Computed values

| Crystal | Symmetry | Case | Method | Surface oxygen vacancy formation energy [eV] |
|---|---|---|---|---|
| monoclinic PbV2O7 | C2, #5 | element: O | r2SCAN+U | -0.64 |
| LiBa6CaLa6NiW6O36 | P1 | element: O | r2SCAN+U+rVV10 | 2.49 |
| triclinic Ca2CoMnSi2O10 | P-1, #2 | element: O | r²SCAN | 0.30 |
| orthorhombic lithium bismuthate | Pnna, #52 | - | r²SCAN | -0.41 |
| monoclinic LaBiO4 | C2/c, #15 | - | r²SCAN | -0.05 |
| Ca2NiV2O9 | P-1 | element: O | r2SCAN+U | 0.65 |
| Na3Bi2O6 | P2/c | element: O | r²SCAN | -0.34 |
| monoclinic Sr6CuNi4O15 | C2, #5 | element: O | r²SCAN | 0.32 |
| calcite-type iron borate | R-3c, #167 | element: O | r2SCAN+U | 2.18 |
| tetragonal BiZn2Ta3O12 | P-421m, #113 | element: O | r²SCAN | -0.77 |
| orthorhombic Y3TaO7 | C2221, #20 | - | r²SCAN | 5.62 |
| orthorhombic cadmium hafnate | Pnma, #62 | element: O, face: (0 0 1) | r²SCAN | 3.36 |
| TlFeO3 | Pnma | element: O | r2SCAN+U | 0.80 |
| tetragonal Co2TeO6 | P42/mnm, #136 | element: O | r2SCAN+U | -0.01 |
| orthorhombic vanadium(V) oxide | P212121, #19 | element: O | r2SCAN+U | 2.86 |
| monoclinic MnP2O7 | P21, #4 | element: O | r2SCAN+U | 0.40 |